Calculated properties

* Al$_{3}$PtTa$_{2}$ (No. 166): HSE06 formation energy -0.72 eV/atom
* RbAgSiBr6 (P312): HSE06 formation energy -0.94 eV/atom